Q: What does DFT-r2SCAN give for an O vacancy with added H near the interface of amorphous Al2O3 on amorphous In3GaZn2O8 (0.6 Å into the amorphous In3GaZn2O8 from interface 2) (remark: one site in one model; a lower structure may be missing; not checked against measurements)?
A: The Eb(H) referenced to H interstitial 5.3 Å inside a-In3GaZn2O8, bound > 0, EF = EC of a-In3GaZn2O8 is -0.84 eV.